Computed values

Calculations on euclase (BeAlSiO₄(OH)) with SCAN yield a calculated band gap of 6.33 eV.